WNi7 in I4/mmm, no. 139 by PBEsol → N(E) within ~0.2 eV of EF 1.006 states/eV per atom
Ti2Mo2Ru in I4/mmm, no. 139 by r2SCAN → N(E) within ~0.2 eV of EF 0.476 states/eV per atom